Simulation summary

1. CuIrScMg [F-43m]: r2SCAN bulk modulus 125 GPa